Simulation summary

1. atomic F adsorbed on Ru/Si-terminated CsCl-type RuSi(110) precovered with 14.4 F per nm², surface cell area 0.97 nm²: rev-vdW-DF2 (remark: the surface itself rearranges; the layer rearranges into a lower form than its reference; an adsorbed state may be short-lived; the layer has a lower arrangement that the search missed; the search may have missed a lower arrangement of the layer; may include a further rebuilding of the surface; the layer is metastable) d_min(F–Si), adsorbate F to surface Si 1.64 Å, d_min(F–Ru), adsorbate F to surface Ru 2.33 Å